First-principles data

- bare W(110), ordered monolayer of the alkyne C14H26 (R-C≡CH → RCC* + ½ H2, R = dodecyl), 4.04 molecules per nm², 2 per cell: r²SCAN+rVV10 on rev-vdW-DF2 geometries (remark: this kind of calculation missed its lab check; such changes were mostly too negative) change in work function on coating -1.24 eV
- bare m-ZrO₂(1̄11) surface, ordered monolayer of the carboxylic acid C11H5F17O2 (R-COOH → RCOO* + H*, R = 1H,1H,2H,2H-perfluorodecyl, H* on a surface anion): BEEF-vdW on rev-vdW-DF2 geometries (remark: not checked against measurements; a small difference, which magnifies errors) reaction energy per added molecule (on going from 2.25 to 3.38 per nm², negative if favourable) -2.4 eV
- an isolated pair of neutral K and Ba atoms, lowest electronic state found, head-on collision, by centre-of-mass energy: scalar-relativistic CCSD(T) (remark: not checked against measurements) distance of closest approach (at 1 eV) 3.069 Å, distance of closest approach (at 3 eV) 2.434 Å, distance of closest approach (at 10 eV) 1.952 Å, distance of closest approach (at 30 eV) 1.569 Å, distance of closest approach (at 100 eV) 1.188 Å, distance of closest approach (at 300 eV) 0.882 Å
- acac ligand loss from Al(C₂H₅)(acac)* to give Al(C₂H₅)* and acac* on CoAl(110) with Al/Co termination, acac: acetylacetonate: harmonic transition-state theory on optB88-vdW//rev-vdW-DF2 (remark: the same calculation in rev-vdW-DF2 missed its lab check on barriers; the program warned about an electronic state; the saddle has no imaginary mode on a rigid slab; DFT didn't follow the whole path) log10 of the forward rate constant in s⁻¹ (200 °C) 4.2, log10 of the forward rate constant in s⁻¹ (300 °C) 5.8, log10 of the forward rate constant in s⁻¹ (400 °C) 7.0
- SiO₂ on the (001) surface of Si₀.₇₅Ge₀.₂₅ constrained in plane to the silicon lattice, Si atom (bonded to 1 O at 1.62 Å, 1 F at 2.02 Å, 1 Si at 2.27 Å and 1 Ge at 2.37 Å; bonded to the added F; 0.4 Å into the amorphous SiO2 from the interface) at an O vacancy with added F (charge +1; 1.8 Å into the amorphous SiO2 from the interface) in a stack: HSE06 ΔSCF (remark: atoms' shifts narrowly missed their lab check; one small model of the interface; the alloy is an ordered stand-in; the frozen core made Si's shifts 12% too large in test molecules) core-level Si 2p binding-energy shift (relative to the same atom without the defect) 0.84 eV
- the gas-phase dissociation SnMe(SiH3) → SnMe + SiH3: B2GP-PLYP-D3(BJ)//ωB97X-D3(BJ) (remark: not checked against measurements) bond dissociation energy at 0 K 2.20 eV
- alpha-phase Al₂O₃ with a clean exposed (0001) plane, ordered monolayer of the carboxylic acid C12H24O2 (R-COOH → RCOO* + H*, R = undecyl, H* on a surface anion), 5.11 molecules per nm², 1 per cell: r²SCAN+rVV10 on rev-vdW-DF2 geometries (remark: not checked against measurements) reaction energy per molecule (from the uncoated surface and the gas, negative if favourable) -3.12 eV
- W on Se's site beside a vacancy of Se across the layer in free-standing monolayer 2H-WSe₂: HSE06 (remark: such values missed their lab check) transition level above valence band (+2/+1) -0.48 eV, transition level below conduction band (+2/+1) 2.55 eV, transition level relative to the vacuum level (+2/+1) -5.95 eV, transition level above valence band (+1/0) 0.39 eV, transition level below conduction band (+1/0) 1.69 eV, transition level relative to the vacuum level (+1/0) -5.09 eV
- NiAl (Pm-3m), Fe migration by the vacancy mechanism, on Ni's site, paired with a vacancy of Ni: RPBE on r²SCAN geometries magnetic moment of Fe (in the lowest state) 1.05 μB
- the gas-phase dissociation SnMe2(OMe) → SnMe(OMe) + CH3: PBE0-D3(BJ)//ωB97X-D3(BJ) (remark: not checked against measurements) bond dissociation energy at 0 K 1.28 eV
- silicon, C–Al complex (Cᵢ–Al_Si), in its lowest form at each charge: HSE06 lowest principal value of the elastic dipole (positive if it expands the crystal) (charge -1, Fermi level at the valence band top) -4.4 eV, middle principal value of the elastic dipole (positive if it expands the crystal) (charge -1, Fermi level at the valence band top) 7.7 eV, highest principal value of the elastic dipole (positive if it expands the crystal) (charge -1, Fermi level at the valence band top) 18.5 eV
- the gas-phase dissociative ionization e⁻ + SnMe3(NCO) → SnMe2(NCO) + CH3⁺ + 2 e⁻: ωB97M-V//ωB97X-D3(BJ) (remark: not checked against measurements) thermochemical threshold energy at 0 K 12.70 eV